## MgHgSeS [#160]
r²SCAN+rVV10 results
electron effective mass for density of states calculations: 0.11 mₑ
NC (300 K): 9e+17 per cm³
energy offset of the second conduction band from the first: 2.43 eV
hole mass: 0.73 mₑ
valence band DOS mass: 1.8 mₑ
effective density of states in the valence band at 300 K: 6.3e+19 per cm³

## Mn2AlCr3S8 [R-3m]
DFT (r2SCAN) results
electron effective mass for density of states calculations: 5.8 mₑ
NC (300 K): 3.5e+20 per cm³
energy distance to the next-lowest conduction band with the same spin orientation: 0.04 eV
hole mass: 2.5 mₑ
valence band DOS mass: 4.0 mₑ
effective density of states in the valence band at 300 K: 2e+20 per cm³